Calculated properties

crystal, space group, system, theory, remark, result
2H-tungsten diselenide, -, "strontium-on-tungsten substitution, under the most favourable growth conditions for the dopant, Δμ_Sr = -4.74 eV and Δμ_W = -1.83 eV relative to the elemental phases", r2SCAN+rVV10 with HSE06 band edges, not checked against measurements, formation energy in the 0 charge state with the Fermi level at the valence band maximum 5.60 eV; formation energy in the -2 charge state with the Fermi level at the valence band maximum 6.94 eV
α-niobium dioxide, -, "sulfur-on-oxygen substitution, 16f Wyckoff site, 3 Nb neighbours, mean distance 2.04 Å", r2SCAN with HSE06 band edges, a lower state may be missing; a further charge may be stable, single stable charge state of the dopant 0.00 e
SiH3SiH2 adsorbed on Si-terminated NiSi2(111), -, -, rev-vdW-DF2, -, shortest bond between an Si atom of the adsorbate and an Si atom of the surface 2.35 Å; longest silicon-hydrogen bond length in the adsorbate 1.50 Å; adsorbate Si–Si bond length 2.35 Å
non-crystalline SiOCN with 11 atom % H (represented by Si₄₀O₄₀N₁₈C₁₀H₁₄), -, "reaction Si-O + H2 → Si-H + H-O of one molecule with one Si-O bond, site selected as typical, Si–O distance 1.62 Å, first shell of 3 O and 1 N for the attacked Si and 2 Si for the leaving O, Si–O–Si = 120°", PBE0-D3(BJ) on r2SCAN+rVV10 geometries, the glass is a bond-switching model; the attacked bond doesn't fully break, "theoretical Γ-point band gap of the cell at the transition state 6.51 eV; theoretical E_g (supercell, Γ, product state) 6.29 eV"
α-aluminum oxide, -, "nitrogen-on-oxygen substitution, charge state 0, C2 symmetry", PBEsol at r2SCAN's lattice, -, mean N–Al distance (defect N to 2 Al neighbours) 1.884 Å
"amorphous SiO₂ after drying, with 1.4 free OH/nm² and exposed, strained Si centers", -, "C atom (in CO2; bonded to 2 O, and to O of the surface) of reacted CO2 (inserted into a surface Si-O bond), 0.69 nm⁻² coverage", r2SCAN ΔSCF on r2SCAN+rVV10 geometries, "not checked against measurements; one small patch, and a learned potential made the glass; the surface is metastable, as it has a lower form; other products may be lower; less sure, as electrons probably drifted into a level that the hole pulls down", ΔBE(C 1s) vs. gas-phase CO₂ (reference C bonded to 2 O) -1.23 eV; C 1s final-state shift (screening part only) vs. C bonded to 2 O in CO₂(g) -1.99 eV
amorphous SiBCN with 8% H (modelled as Si28B24N54C8H10), -, "reaction B-C + HF → B-F + H-C of one molecule with one B-C bond, at one 1.61 Å bond picked as typical, with the attacked B bonded to 2 N and 1 C, and the leaving C to 1 B and 3 Si at angles of 102°, 110° and 132° to the bond", rev-vdW-DF2 on r2SCAN+rVV10 geometries, "barely checked against measurements; the glass is a bond-switching model; this glass's gap and easiest reactions may be those of defects; probably about 0.2 eV too low, to judge by coupled cluster on molecules", TS energy (relative to the isolated molecule and bare glass) 1.28 eV; ΔE‡ relative to the molecule's lowest minimum beside the bond 1.95 eV
NbNiB2, Pnma, "r2SCAN structure, axes b < a < c", r2SCAN + Boltzmann transport with a constant mean free path, not checked against measurements, "three-axis average of the transverse orbital MR at a field-mean free path product of 100 T nm 1.9 %; three-axis average of the transverse orbital MR at a field-mean free path product of 1000 T nm 45 %; longitudinal orbital MR (three-axis average, field × mean free path = 100 T nm) 0.69 %; longitudinal orbital MR (three-axis average, field × mean free path = 1000 T nm) 15 %"
"thermal ALD of RhSi on Si-terminated MnP-type RhSi(011) (axes b < a < c) from Rh(acac)(CO)2, then SiH2Cl2", -, "doses: 10 Pa for 2 s then 100 Pa for 10 s, with 5 s purges, acac: acetylacetonate", a mean-field microkinetic model on rev-vdW-DF2 (worse than guessing on published processes), "this model missed its lab check; growth from the precursor alone may be false; the precursor already loosens a ligand as it lands; the model has no sink for the precursor's carbon, so any that stays limits growth; some by-products' volatility is assumed; no growth of RhSi, with solid C favoured; that may be false, as this functional puts deposition too far uphill", net Rh growth per cycle at 100 °C 0.00 atoms/nm²; net Si growth per cycle at 100 °C 0.00 atoms/nm²
β-gallium(III) oxide, -, "hydrogen interstitial defect next to a magnesium-on-gallium substitution, charge +1, spin 1/2, on the Ga site with 6 O at a mean 2.00 Å, about C1 symmetry, nucleus: O with 2 Ga at 1.82 Å and 1 Mg at 1.97 Å, 2.83 Å from the atom with the most spin", DFT-HSE06, -, ¹⁷O isotropic hyperfine coupling constant -6.13 MHz; A_dip(¹⁷O) (A∥ = A_iso + 2A_dip) -5.64 MHz; ¹⁷O quadrupole coupling constant 5.60 MHz; quadrupole asymmetry parameter 0.51; Voronoi spin population of the atom 0.030 electrons; s-projected spin magnetization within the atom's PAW sphere 0.001 electrons
gas-phase dissociative electron attachment e⁻ + Mo(NtBu)Br2 → Mo(NtBu)Br + Br⁻, -, -, B2GP-PLYP-D3(BJ)//ωB97X-D3(BJ), not checked against measurements, thermodynamic threshold (T = 0 K) 0.55 eV
indium phosphide, F-43m, "constant hydrostatic P = 8 GPa, tension ∥ [111], other σ_ij relaxed, σ and ε referenced to the state under P alone", DFT-PBEsol, not checked against measurements, ideal tensile strength σ_ideal at the first Cauchy stress maximum 21.6 GPa; engineering tensile strain at peak stress 25 %
the gas-phase reaction AlCl(OH)2 → AlCl(OH) + OH, -, -, CCSD(T)//PBE0-D3(BJ), not checked against measurements, bond dissociation enthalpy at 298 K 536.4 kJ mol⁻¹
glassy InGaZnO₄, -, "O atom (bonded to 1 In, 1 Ga and 1 Zn; 3.23 Å from the defect) at interstitial H (charge +1; as a hydroxyl; nearest metals Ga at 2.5 Å, Zn at 2.5 Å, Zn at 2.7 Å, Ga at 2.8 Å and Ga at 3.0 Å)", DFT-r2SCAN, "not checked against measurements; a learned potential made the glass; includes a lasting rearrangement of the glass; without the cell's charged background, about 0.2 eV higher per unit of positive charge; with the core hole its sign may differ", "O 1s BE shift (initial state only) vs. mean O BE of the defect-free film -0.29 eV; O 1s BE shift (initial state only, same atom, defective minus pristine) -0.01 eV"
amorphous In-Ga-O with In:Ga = 1:1, -, "Ga atom (neighbours O at 1.85, 1.85, 1.93 and 1.96 Å; nearest metal In at 3.05 Å; 1.97 Å from the defect) at an O vacancy holding one H (charge 0; as H on metal; the missing O was bonded to 1 In and 2 Ga; nearest metals In at 1.6 Å, Ga at 2.0 Å, Ga at 2.7 Å, Ga at 3.5 Å and In at 3.7 Å)", HSE06 on r2SCAN geometries, not checked against measurements; a learned potential made the glass; this method's Ga and In couplings were 30 to 70% too small in two measured radicals; the isotropic part lacks core polarization; this form is never the stable one in HSE06, Fermi contact term of the ⁶⁹Ga nucleus 109 MHz; ⁶⁹Ga hyperfine tensor eigenvalue closest to zero 90.0 MHz; gallium-69 principal hyperfine parameter A of intermediate magnitude 93.0 MHz; principal ⁶⁹Ga HFCC (largest in magnitude) 144 MHz
hafnium silicate, I4₁/amd, "vacancy on the silicon sublattice, charge -1, spin 1/2, about C1 symmetry, nucleus: O with 2 Hf at 1.95 to 1.96 Å, 2.49 Å from the atom with the most spin", r2SCAN on HSE06 geometries, "the sign means little, as η is near 1", ¹⁷O quadrupole coupling constant -0.65 MHz
an O vacancy near the interface of amorphous Al2O3 on amorphous InGaZn4O7, -, "4.1 Å into the amorphous Al2O3 from interface 1, at a site bonded to 3 Al", TASK, one site in one model; one charge is only metastable; not converged with the cell's size; the same calculation in HSE06 missed its lab check, thermodynamic transition level ε(+1/0) relative to the valence band maximum of amorphous InGaZn₄O₇ 2.54 eV
the reaction C2H6* → C2H5* + H* on Al-terminated γ-TiAl(110), -, -, RPBE//rev-vdW-DF2, -, transition-state energy relative to the adsorbed reactant 1.77 eV; energy of the activated complex relative to the reactant in the gas phase 1.84 eV
reaction Ni(Cp)* → Ni* + (Cp)* on Al/Ni-terminated NiAl(110) precovered with 2.4 Ni(Cp) per nm², -, slab area 1.64 × 10⁻¹⁴ cm² per cell, harmonic transition-state theory on RPBE//rev-vdW-DF2, "the barrier may be too high, as the path starts above the reactants' lowest state; the saddle has no imaginary mode on a rigid slab; a lower path may have been missed; DFT didn't follow the whole path", "lg(k_fwd/s⁻¹) at 200 °C -0.4; lg(k_fwd/s⁻¹) at 300 °C 1.9; lg(k_fwd/s⁻¹) at 400 °C 3.6; log10 of the reverse rate coefficient in s⁻¹ per surface site at 300 °C, for unit coverages of the reacting species 11.0"
"Ti(OMe)4 adsorbed on bare NiSi(010), in the setting Pnma, whose b is the shortest axis", -, "adsorbed without dissociation, 0.89/nm²", r2SCAN+rVV10, "partly dissociated, with a bond stretched by over 18%; the thin slab distorts; the surface is metastable, as it has a lower form", "Bader charge on the adsorbate (net, positive for electron loss) -1.10 e; adsorption-induced work function change -1.56 eV"
a shorted capacitor of polar (Pca21) Hf0.5Zr0.5O2 (001) between RhAl(110) electrodes, -, "8 cation planes thick, ordered alloy, CsCl-type RhAl strained to fit the film, abrupt single-domain model, polarization counted from cubic fluorite, polarized from bottom to top, with one O vacancy in the outermost layer at the bottom interface, one per 79 Å², neutral cell, planes counted from the interface that the polarization points away from", r2SCAN+rVV10, not checked against measurements, "shift of the local bands in cation layer 7 caused by the defect, measured from the Fermi energy -0.01 eV; shift of the local bands in cation layer 8 caused by the defect, measured from the Fermi energy 0.00 eV"
Mg in place of Al at the 180° domain wall on (21-30) in wurtzite AlN, -, "an IDB* with a kink every 2½ cells, whose step moves those kinks, charge -1, one defect per 123 Å² of wall", r2SCAN on r2SCAN+rVV10 geometries, "not checked against measurements; uncorrected for its images' field, which can attract the wall", "trapping energy of the defect at the domain wall, positive if attractive 0.064 eV; abs(ΔE) between the two domains 0.000 eV"
CH2C(C)O adsorbed on Mo(321), -, -, r2SCAN+rVV10//rev-vdW-DF2, the same calculation in rev-vdW-DF2 missed its lab check, "formation energy (gas-phase references: CH₄, H₂O, H₂) 1.95 eV"
bcc W(110)/TaN(111)/bcc W(110) junction with 3 atomic layers of Ta-terminated rock-salt TaN, -, "layers given from bottom to top, coincidence supercell of 6:5:6 surface cells, strain ≤ 1.3%, close-packed directions rotated by 19° then 19° from one crystal to the next", DFT-r2SCAN, an idealized interface, "interlayer separation, lower tungsten to TaN 2.41 Å; shortest W–N interatomic distance at the lower W/TaN interface 3.68 Å; shortest W–Ta interatomic distance at the lower W/TaN interface 2.64 Å"
"zinc-blende-type AlN alloyed with Sr and Sn at cation fractions of 16.7% and 16.7%, respectively", -, "zero pressure, one Al₃₂Sr₈Sn₈N₄₈ SQS", DFT-r2SCAN, not checked against measurements, a 4.651 Å
"O-adsorbed Cu(111) (θ = 18.2 O/nm², initially adsorbate-free surface)", -, "periodic surface cell, 0.66 nm² in area", r2SCAN+rVV10, "a rebuilt layer, which a real surface needn't reach; r2SCAN+rVV10's magnetism here may be an artefact", "average Bader charge of added O bonded to 4 Cu, at least one of which lies more than 0.6 Å above it -1.10 e; avg. O-Cu bond length (added O bonded to 4 Cu, ≥1 of them over 0.6 Å above it) 1.918 Å"
"W(NtBu)2(NMe2)2 adsorbed on Si0.5Ge0.5(100)-(2×1), with one Cl on each dimer atom", -, "coverage 0.41 per nm², intact", r2SCAN+rVV10, "not checked against measurements; the gap nearly closes, so it's sensitive to the cell and method; one random arrangement of the alloy", "adsorption energy, negative when adsorption is favourable -0.61 eV"
amorphous Ga-Zn-O with Ga:Zn = 2:1, -, "O atom (bonded to 2 Ga and 1 Zn; 3.80 Å from the defect) at an O vacancy (charge 0; the missing O was bonded to 3 Ga; nearest metals Ga at 1.4 Å, Ga at 1.6 Å, Ga at 2.3 Å, Ga at 3.4 Å and Zn at 3.4 Å)", DFT-r2SCAN, such values missed their lab check; a learned potential made the glass, ¹⁷O QCC (C_Q) 5.16 MHz; η (EFG) 0.42
asymmetric 33.6° grain boundary (-2 -13 5)/(-3 -3 2) (Σ33) in L12 Al3Sc, -, -, DFT-r2SCAN, a lower structure may exist, excess volume per unit area 0.52 Å; shortest Al–Al interatomic distance 2.44 Å; minimum Al-Sc distance 2.66 Å; shortest Sc–Sc interatomic distance 3.16 Å
dissociation of adsorbed SiH₃OC(CH₃)(CHC(CH₃)(O)) into adsorbed SiH₂OC(CH₃)(CHC(CH₃)(O)) and an adsorbed H atom on the (111) surface of Ir, -, -, optB88-vdW//rev-vdW-DF2, "the same calculation in rev-vdW-DF2 missed its lab check; a lower, chelated state may have been missed; the barrier may be far too high, as the path may not begin at the reactant's lowest pose; it probably has a faster way to split; no saddle was found on the path; further bonds break past the saddle", proposed-path barrier height above the adsorbed initial state 0.56 eV
WAl₅, P6₃22, oxygen interstitial defect, DFT-PBEsol, not checked against measurements, "E_f − E_f,min for O sites, Al-rich limit bounded by zero native defect formation energy 0.00 eV; E_f − E_f,min for O sites, W-rich limit bounded by zero native defect formation energy 0.00 eV; defect formation energy relative to the lowest-energy O site, with chemical potentials halfway between their extremes 0.00 eV"
gas-phase reaction PCl3 + NH3 → PCl2(NH2) + HCl, -, -, transition-state theory on CCSD(T)//PBE0-D3(BJ), not checked against measurements; the barrier from the reactants' complex may be much higher, log10 of the reaction frequency per molecule (s⁻¹) in 100 Pa of co-reactant at 200 °C -2.3; log10 of the reaction frequency per molecule (s⁻¹) in 100 Pa of co-reactant at 300 °C -1.4; log10 of the reaction frequency per molecule (s⁻¹) in 100 Pa of co-reactant at 400 °C -0.8